[PBEsol] SiO₂(101) (α-cristobalite, 4.9 single silanols/nm²), band of the O-H stretch of weakly hydrogen-bonded OH bonded to Si (the lower in wavenumber of 2 such; 2 modes per cell) at the reacting site before the step O-H* + SiMe3(OMe) → O-SiMe2(OMe)* + CH4, simulation cell of 1.6 nm² (remark: such values missed their lab check in r2SCAN+rVV10): harmonic vibrational frequency (intensity-weighted average) = 3491 1/cm